{"compound": "CsCl (110) [Pm-3m]/ThNiSn (110) [F-43m] interface", "method": "r²SCAN+rVV10 with HSE06 band edges", "valence band step from ThNiSn to CsCl [eV]": -5.22, "conduction band step from ThNiSn to CsCl [eV]": 1.14}
{"compound": "ZnSe (100) [F-43m]/NdOBr (001) [P4/nmm] interface", "method": "r²SCAN+rVV10 with HSE06 band edges", "remark": "4f levels left out", "valence band step from NdOBr to ZnSe [eV]": 2.17, "conduction band step from NdOBr to ZnSe [eV]": -0.979}
{"compound": "Bi2Al4O9 (010) [Pbam] with a Ca4Bi2O (001) [I4/mmm] overlayer", "method": "r²SCAN+rVV10", "separation work [J m-2]": 0.590, "minimum atom–atom distance between film and substrate [Å]": 2.23, "interface dipole Δ [eV]": 1.26}
{"compound": "RuO2 (110) [P42/mnm] with an AuSn4 (010) [Ccce] overlayer", "method": "r²SCAN+rVV10", "separation work [J m-2]": 1.55, "minimum atom–atom distance between film and substrate [Å]": 2.14, "contact potential [eV]": -1.29}
{"compound": "a-Al2O3/Ta3Si interface", "method": "r2SCAN meta-GGA", "remark": "a learned potential made the glass; this method failed a lab check: effective work function on HfO₂", "effective work function [eV]": 3.91}
{"compound": "SrP3", "space_group": "C2/m", "method": "HSE06 hybrid DFT", "computed minimum direct band gap [eV]": 0.92, "computed band gap in the presence of spin-orbit coupling [eV]": 0.92}
{"compound": "AlP/Al0.75In0.25P heterostructure grown on Al0.75In0.25P(110)", "method": "HSE06+SOC", "conduction band step from AlP to Al0.75In0.25P [eV]": 0.160, "valence band step from Al0.75In0.25P to AlP [eV]": -0.0917, "computed band gap of AlP [eV]": 2.14, "computed band gap of Al0.75In0.25P [eV]": 2.21}
{"compound": "TbN (100) [Fm-3m] with a TiGa3 (001) [I4/mmm] overlayer", "method": "r²SCAN+rVV10", "remark": "this method failed a lab check: work of separation", "separation work [J m-2]": 1.56}
{"compound": "NiMnSb (111) [F-43m] with a Pm (0001) [P63/mmc] overlayer", "method": "r²SCAN+rVV10", "separation work [J m-2]": 2.79, "minimum atom–atom distance between film and substrate [Å]": 2.88, "contact potential [eV]": -0.425}
{"compound": "BaMg2Bi2 (10-11) [P-3m1] with an AlGaAs2 (100) [P-4m2] [zincblende (110)] overlayer", "method": "r²SCAN+rVV10", "separation work [J m-2]": 0.605, "minimum atom–atom distance between film and substrate [Å]": 2.58, "interface dipole Δ [eV]": 1.11}
{"compound": "BaHBr (001) [P4/nmm] with a WS2 (0001) [P63/mmc] overlayer", "method": "r²SCAN+rVV10", "separation work [J m-2]": 0.220, "minimum atom–atom distance between film and substrate [Å]": 3.30, "interface dipole Δ [eV]": -0.170}
{"compound": "TiSe2 (0001) [P-3m1] on a FeAs2 (001) [Pnnm] substrate", "method": "r²SCAN+rVV10 with HSE06 band edges", "remark": "this method failed a lab check: a barrier's change between two metals on one substrate", "n-SBH [eV]": 0.650, "p-SBH [eV]": 0.674}
{"compound": "CuInSe2 (101) [I-42d] with a Cs2Se3 (110) [Cmc21] overlayer", "method": "r²SCAN+rVV10", "separation work [J m-2]": 0.490, "minimum atom–atom distance between film and substrate [Å]": 2.59, "interface dipole Δ [eV]": -1.64}
{"compound": "R3c LiNbO3(11-20) on P41212 MgAs4(103)", "method": "r²SCAN+rVV10", "separation work [J m-2]": 0.743, "minimum atom–atom distance between film and substrate [Å]": 1.84, "interface dipole Δ [eV]": -1.02}
{"compound": "Pt (100) [Fm-3m] on a BeO (10-10) [P63mc] substrate, lattice match 4", "method": "r²SCAN+rVV10 with HSE06 band edges", "remark": "this method failed a lab check: a barrier's change between two metals on one substrate", "n-SBH [eV]": 5.73, "p-SBH [eV]": 3.86}
{"compound": "Li4Hg3Sb", "space_group": "I4/mmm", "method": "r²SCAN+rVV10", "theoretical density [g/cm3]": 8.31, "E_hull (compound itself excluded from the hull) [meV/atom]": 47, "E_coh per atom [eV atom⁻¹]": 1.86, "Fermi-level density of states [per eV per atom]": 0.24}
{"compound": "a-Al2O3/Rh3Sr interface", "method": "r2SCAN meta-GGA", "remark": "a learned potential made the glass; this method failed a lab check: effective work function on HfO₂", "effective work function [eV]": 3.54}
{"compound": "Pt on GaAs(110)", "method": "r2SCAN meta-GGA", "interfacial energy [J m-2]": -0.862}
{"compound": "Cs2S (100) [Pnma]/CaO (100) [Fm-3m] interface", "method": "r²SCAN+rVV10 with HSE06 band edges", "valence band step from CaO to Cs2S [eV]": 1.11, "conduction band step from CaO to Cs2S [eV]": -0.986}
{"compound": "Pbcn AlTaO4(010) on F-43m GaSb(110)", "method": "r²SCAN+rVV10 with HSE06 band edges", "valence band step from GaSb to AlTaO4 [eV]": -3.12, "conduction band step from GaSb to AlTaO4 [eV]": 1.25}
{"compound": "CdSe (11-20) [P63mc] with an YF3 (101) [Pnma] overlayer", "method": "r²SCAN+rVV10", "separation work [J m-2]": 0.323, "minimum atom–atom distance between film and substrate [Å]": 2.40, "interface dipole Δ [eV]": -0.262}
{"compound": "P63/mmc Ti2AlC(0001) on Pnma SnS(100)", "method": "r²SCAN+rVV10", "minimum atom–atom distance between film and substrate [Å]": 2.37, "interface dipole Δ [eV]": 0.734}
{"compound": "In0.1875Al0.125Ga0.6875As/GaP0.875As0.125 heterostructure grown on GaAs(001)", "method": "HSE06+SOC", "conduction band step from In0.1875Al0.125Ga0.6875As to GaP0.875As0.125 [eV]": 0.136, "valence band step from GaP0.875As0.125 to In0.1875Al0.125Ga0.6875As [eV]": 0.249, "computed band gap of In0.1875Al0.125Ga0.6875As [eV]": 1.23, "computed band gap of GaP0.875As0.125 [eV]": 1.61}
{"compound": "TlBr (100) [Pm-3m]/TiO2 (112) [I41/amd] interface", "method": "r²SCAN+rVV10 with HSE06 band edges", "valence band step from TiO2 to TlBr [eV]": 3.02, "conduction band step from TiO2 to TlBr [eV]": 1.28}